DFT results

a-SiO2 with a surface OH coverage of 4.1 per nm², reaction O-H* + Hf(NMe2)4 → O-Hf(NMe2)3* + HNMe2 (Hf(NMe2)4 = tetrakis(dimethylamido)hafnium) at a full inhibitor layer of (3-aminopropyl)triethoxysilane (bound by APTES + H* → SiC7H18NO2* + C2H6O; 1.4 per nm²), less one molecule per cell,, lateral cell area: 1.45 nm² by HSE06-D3(BJ)//r2SCAN+rVV10 (remark: not checked against measurements; from a constrained structure, not a true saddle; one patch of a glass that a learned potential made; the slab has a lower form) -> apparent barrier (transition state vs. separated reactants) -1.16 eV